CrB-type LaGa (Cmcm) was studied in DFT-r2SCAN, where its maximum local magnetic moment equals 0.03 μB, its net magnetization equals 0.02 T and its abs((N_↑ − N_↓)/(N_↑ + N_↓)) at EF equals 42 %.